Calculated properties

1. otherwise clean mixed-dimer GaP(001)-(2×4) surface, reaction Cl* → Cl(g) (desorption of a radical) at a surface Ga atom, an adjacent P free of adsorbates, cell area 2.36 nm²: rev-vdW-DF2//r²SCAN+rVV10 (remark: not checked against measurements) desorption energy 2.73 eV